Calculated properties

[LDA] TiAl2BaO6 (R32, No. 155): calculated smallest direct gap = 1.660 eV